nickel tin antimonide Ni6SnSb [P-6m2] by HSE12 -> computed band-gap energy 0.0 eV
AuBiOS [Cmme] by DFT-r2SCAN -> frequency of the lowest Γ-point optical mode (negative values denote imaginary frequencies) -25.96 1/cm
CrB-type NbB, biaxially strained by +4.5% in the (010) plane by DFT-r2SCAN -> longest Nb–X distance (X = first-shell neighbor) 2.532 Å, ε_zz (z normal to the (010) plane) -1.750 %
rock-salt HfC [Fm-3m] by DFT (LDA) -> D(E) averaged from about 0.4 eV below to about 0.4 eV above E_F 0.146 states/eV per atom
yttrium rhodium telluride YRhTe [F-43m] by OFR2 -> harmonic mean of the directional hole effective masses 0.164 m₀
silver copper indium selenide AgCuIn2Se4 [I-4] by DFT-PBEsol (remark: without LO-TO splitting) -> highest Γ-point phonon frequency 209 1/cm
Cs2ZrBr5I [I4mm], biaxially strained by +0.8% in the (100) plane by DFT-HSE06 -> computed band-gap energy 3.4 eV
hafnium tungsten silicide HfWSi [Ima2] by revTPSS -> mean atomic volume 16 A^3/atom
W4V2CN5 [P3m1] by DFT-PBEsol -> computed band-gap energy 0.0 eV
tantalum titanium silicide TaTiSi [I4/mmm] by MS0 -> D(E) averaged from about 0.2 eV below to about 0.2 eV above E_F 0.541 states/eV per atom
ordered In0.5Al0.5Sb [I-42d] by DFT-PBEsol -> mean atomic volume 32 A^3/atom
dysprosium platinum silicide DyPtSi3 [I4mm] by HSE12s -> magnetic moment 1.0 μB/atom
Mg4S5O3 [R3] by DFT-PBEsol -> static relative permittivity 12
LaNb2Ru3 intermetallic [P4/mmm], biaxially strained by +2.4% in the (100) plane by SevenNet-0 (machine-learned potential) -> E(ε) − E(0) 8.841 meV per atom, mean in-plane stress (negative in compression) 3.372 GPa
SrAgBi intermetallic [I41md], at 1 GPa by DFT-HSE06 -> computed band-gap energy 0.0 eV
Ag4C2S5O [P1] by DFT-r2SCAN -> mean atomic volume 20 A^3/atom
TeS3 [R-3c] by DFT-HSE06 -> mean atomic volume 21 A^3/atom
BaCrNiAs2 [I-4m2], at 4 GPa by SevenNet-l3i5 (machine-learned potential) -> frequency of the lowest Γ-point optical mode (negative values denote imaginary frequencies) 77.70 1/cm
ZrRuTe [F-43m], +2.4% uniaxial strain along [111] by DFT-r2SCAN -> a-axis lattice constant 6.314 Å, crystallographic density D_x 8.445 g cm⁻³, mean distance to the closest neighbouring atom 2.719 Å, shortest Ru–X distance (X in the first shell) 2.716 Å, longest Ru–X distance (X = first-shell neighbor) 2.787 Å, avg. transverse strain ε_T -0.732 %
zinc-blende AlP by DFT-HSE06 -> computed lowest direct bandgap 4.258 eV [observed: smallest direct gap 3.62 eV (zincblende, 300 K, excitonic gap, photoluminescence)]
scandium gold silicide ScAu5Si [P4/mmm] by DFT-r2SCAN -> formation enthalpy -0.3 eV/atom
LaSc2Ga2 [I4/mmm] by DFT-HSE06 -> frequency of the lowest Γ-point optical mode (negative values denote imaginary frequencies) 109.9 1/cm
SrPdZn2In intermetallic [Imm2] by DFT-HSE06 -> mean atomic volume 22 A^3/atom
lithium silver titanium selenide Li2Ag2TiSe4 [C222] by DFT-PBEsol (remark: doubtful) -> conduction-band effective mass 1.21 m₀